Simulation summary

At the PET-OMat-S (machine-learned potential) level, TiSi$_{4}$C$_{5}$ (#44) (remark: without LO-TO splitting) shows an ω$_{max}$(Γ) of 831 cm^-1.
At the PBEsol level, Fe3Ni5 (P2/m) shows a total magnetic moment per atom of 1.36 μ_B/atom.
According to r2SCAN, CdAgPt$_{2}$In$_{2}$ (#115) has a calculated energy band gap of 0.00 eV.
According to PET-MAD-S 1.6 (machine-learned potential), V$_{2}$ZnCu (#99) (remark: without LO-TO splitting) has an ω$_{max}$(Γ) of 288 cm^-1.
At the MACE-MPA-0 (machine-learned potential) level, Ni$_{2}$AuSn$_{2}$ (#156) shows a lowest zone-centre optic mode frequency (negative when imaginary) of 69.01 cm^-1.
According to MS0, MgSO$_{4}$ (#82) has a calculated lowest direct bandgap of 6.312 eV.
At the r2SCAN level, LuCaPO (R-3m) (remark: without LO-TO splitting) shows an ω$_{max}$(Γ) of 538 cm^-1.
At the B3PW91 level, MgAl2GeO6 (R3) shows a calculated lowest direct bandgap of 6.746 eV.
At the HSE06+D3(BJ) level, TiPtSe3Te (P3m1) (on the lattice of HfPtSe3Te) shows a calculated energy band gap of 0.00 eV.
At the PBEsol level, RbTaAs$_{2}$ (#122) shows a volume per atom of 35.1 Å3/atom.
At the rVV10+U level, cubic perovskite BaFeO$_{3}$ shows a N(E) within ~0.2 eV of E$_{F}$ of 0.330 states/eV per atom, a spin polarisation of the electronic states near the Fermi level of 14.27 % and a maximum site-projected spin moment of 3.676 μ_B.
According to r2SCAN, CaPbTe$_{2}$ (#166) has a lattice parameter along the a axis of 4.571 angstrom, a unit-cell parameter c of 22.55 angstrom, a crystal density of 6.133 g cm⁻³ and an average nearest-neighbor distance of 3.223 angstrom.
According to r2SCAN, RbCa3ZnPAs2 (Pmm2) has a calculated energy band gap of 0.47 eV.
At the optB86b-vdW level, Ba$_{4}$SnSiTe$_{8}$ (#6) shows a calculated lowest direct bandgap of 0.806 eV.
According to rSCAN, Ta$_{2}$ZrC$_{3}$ (#71) has a N(E) within ~0.2 eV of E$_{F}$ of 0.276 states/eV per atom.
At the DD-r²SCANH level, Cs2TeO3 (P321) shows a calculated lowest direct bandgap of 6.551 eV.
At the HSE12s level, NbIr5 (Cmmm) shows a calculated energy band gap of 0.00 eV.
At the HSE06 level, ScPtCuIn (#216) shows a volume per atom of 17.1 Å3/atom.
At the r2SCAN level, ScRhPt2 (P4/mmm) (-2% uniaxial strain along [100]) (remark: without LO-TO splitting) shows an ω$_{max}$(Γ) of 241 cm^-1.
According to PBEsol+SOC, VCuAs (#129) has a N(E) within ~0.4 eV of E$_{F}$ of 0.590 states/eV per atom.
According to rVV10, HfWPtS$_{6}$ (#156) has a calculated energy band gap of 0.00 eV.
According to BLYP, cooperite (PtS) (remark: doubtful: the gap is so narrow that the bands may be crossed or inverted) has a calculated energy band gap of 0.13 eV. In experiments on it, the optical gap is 0.8 eV (tetragonal, B17, polycrystal).
According to PBEsol, K$_{2}$AlInO$_{4}$ (#10) has a formation energy of -1.98 eV/atom.
According to vdW-DF-cx, NbNi$_{2}$Ga (#123) has a N(E) within ~0.2 eV of E$_{F}$ of 0.686 states/eV per atom and an average Fermi velocity of 4.532 10⁵ m/s.